Task: estimate the PET-OMat-S+D3(BJ) (machine-learned potential) result for Sr2H4SeS3 in No. 8 (-3% [001] uniaxial strain).
Answer: volume 22 Å³ per atom

Q: What does r2SCAN+D3(BJ) give for antifluorite Mg2Ge in Fm-3m?
A: The volume is 21 Å³ per atom.